First-principles data

- Zr2Fe2GeSb [I-42d], spins ferromagnetic: DFT (PBEsol) magnetic moment 0.50 μB/atom
- Rb2VF4 [I4/mmm], spins parallel: HLE17 magnetic moment 0.43 μB/atom
- ZrNbV2N4 [P4/mmm]: DFT (r2SCAN) magnetic moment 0.50 μB/atom
- AgNaMnTe2 [F222]: hybrid DFT (HSE06) magnetic moment 0.00 μB/atom